{"formula": "SnO2 in the amorphous state", "case": "reaction Sn-O + H2O → Sn-OH + H-O of one molecule with one Sn-O bond, product of attack at the Sn of one SnO6 unit, on a typical 2.05 Å bond whose leaving O was shared by 3 Sn at 102° and 130° to it", "xc": "r²SCAN+rVV10", "remark": "a learned potential made the glass; other bonds change too; the attacked bond doesn't fully break", "distance from the attacked Sn to the leaving O [Å]": 2.28, "distance from the attacked Sn to the molecule's O [Å]": 2.27, "distance from the molecule's O to the transferred H [Å]": 2.18, "distance from the leaving O to the transferred H [Å]": 1.00}